Simulation summary

LaRhO$_{3}$ (lanthanum rhodium oxide) (space group #62) by DFT-r2SCAN -> hole polaron coupling constant α 1.4, electron polaron coupling constant α 1.8
PbTi$_{2}$O$_{5}$ (space group #59) by DFT-r2SCAN -> hole polaron coupling constant α 3.8, electron polaron coupling constant α 4.3
CdZn$_{3}$Se$_{4}$ (space group #38) by DFT-r2SCAN -> hole polaron coupling constant α 0.81, electron polaron coupling constant α 0.38
GaAl$_{7}$N$_{8}$ (space group #8) by DFT-r2SCAN -> hole polaron coupling constant α 1.5, electron polaron coupling constant α 0.68
InGa3As4 (space group P-43m) by DFT-r2SCAN -> hole polaron coupling constant α 0.17, electron polaron coupling constant α 0.054
2H-molybdenum sulfoselenide (space group #186) by DFT-r2SCAN -> hole polaron coupling constant α 0.027, electron polaron coupling constant α 0.023
strontiofluorite (strontium difluoride) by DFT-r2SCAN -> hole polaron coupling constant α 9.5, electron polaron coupling constant α 3.8
MgCd3Te4 (space group I-42m) by DFT-r2SCAN -> hole polaron coupling constant α 0.91, electron polaron coupling constant α 0.40
BaGeO$_{3}$ (barium metagermanate) (space group #19) by DFT-r2SCAN -> hole polaron coupling constant α 11, electron polaron coupling constant α 3.0
CdI2-type hafnium(IV) sulfide by DFT-r2SCAN -> hole polaron coupling constant α 1.8, electron polaron coupling constant α 1.5
inverse spinel dizinc stannate (space group #91) by DFT-r2SCAN -> hole polaron coupling constant α 4.0, electron polaron coupling constant α 1.1
Sr$_{3}$YIrO$_{6}$ (space group #167) by DFT-r2SCAN -> hole polaron coupling constant α 5.0, electron polaron coupling constant α 3.9
AgInP$_{2}$Se$_{6}$ (space group #163) by DFT-r2SCAN -> hole polaron coupling constant α 1.6, electron polaron coupling constant α 0.61
Cd$_{3}$ZnTe$_{4}$ (space group #215) by DFT-r2SCAN -> hole polaron coupling constant α 0.69, electron polaron coupling constant α 0.29
DyAlO$_{3}$ (dysprosium orthoaluminate) (space group #62) by DFT-r2SCAN -> hole polaron coupling constant α 4.0, electron polaron coupling constant α 3.6
Ag$_{2}$CdSiTeS$_{3}$ (space group #8) by DFT-r2SCAN -> hole polaron coupling constant α 1.1, electron polaron coupling constant α 0.50
Ag$_{2}$In$_{2}$TeSe$_{3}$ (space group #5) by DFT-r2SCAN -> hole polaron coupling constant α 0.39, electron polaron coupling constant α 0.17
In2Se5 (space group Cc) by DFT-r2SCAN -> hole polaron coupling constant α 2.4, electron polaron coupling constant α 0.92
FeAsTe (space group P21/c) by DFT-r2SCAN -> hole polaron coupling constant α 0.30, electron polaron coupling constant α 0.41
Ga$_{2}$Te$_{5}$ (digallium pentatelluride) (space group #87) by DFT-r2SCAN -> hole polaron coupling constant α 0.63, electron polaron coupling constant α 0.36
CuBe$_{2}$GaSe$_{4}$ (space group #121) by DFT-r2SCAN -> hole polaron coupling constant α 0.51, electron polaron coupling constant α 0.42
InGaO$_{3}$ (space group #148) by DFT-r2SCAN -> hole polaron coupling constant α 4.0, electron polaron coupling constant α 0.99
Mg$_{2}$InNbO$_{6}$ (space group #146) by DFT-r2SCAN -> hole polaron coupling constant α 3.8, electron polaron coupling constant α 2.8
In$_{3}$GaP$_{4}$ (space group #215) by DFT-r2SCAN -> hole polaron coupling constant α 0.30, electron polaron coupling constant α 0.13
InAlSb$_{2}$ (space group #115) by DFT-r2SCAN -> hole polaron coupling constant α 0.12, electron polaron coupling constant α 0.092